Computed values

amorphous InGaZnO4, O atom (bonded to 3 In; 3.42 Å from the defect) at an O vacancy holding one H (charge +1; as H on metal; the missing O was bonded to 3 In and 1 Zn; nearest metals Zn at 1.8 Å, In at 2.1 Å, In at 2.4 Å, In at 2.5 Å and Ga at 3.6 Å) by r²SCAN (remark: such values missed their lab check; a learned potential made the glass) -> C_Q(¹⁷O) 4.73 MHz, asymmetry parameter η of the electric field gradient tensor 0.54